Computed values

W3Si2 (space group I4/mmm), spin-orbit: if heavy | the bands' velocities (r²SCAN, with PBEsol's spin-orbit correction) | plasma frequency ω_p (r²SCAN, with any spin-orbit correction): 2.95 eV
Hf4Ni3CuSn4 (space group P-43m), spin-orbit: if heavy | the bands' velocities (r²SCAN, with PBEsol's spin-orbit correction) | plasma frequency ω_p (r²SCAN, with any spin-orbit correction): 2.84 eV